DFT results

monoclinic GeO8Ti3 (space group Pm, No. 6), +1% uniaxial strain along [010] by PBEsol (remark: doubtful) → me* 1.39 m0